Computed values

## trimethyl(pyrrolidino)silane adsorbed on Si(100)-(2×1), with one Cl on each dimer atom, coverage 0.85 per nm², intact
RPBE-D3//r2SCAN+rVV10 results
remark: not checked against measurements
E_ads (negative for stable adsorption): -0.51 eV